According to AM05, SrIrZn in P-6m2 has a V/N of 22.4 Å3/atom.
At the GGA-PBEsol level, MnCN2 in R-3m shows a V/N of 10.8 Å3/atom.